Computed values

[PBEsol] K2Lu3Zn6Ge4 (space group P-3m1): ω_p,mid/ω_p,min = 10.5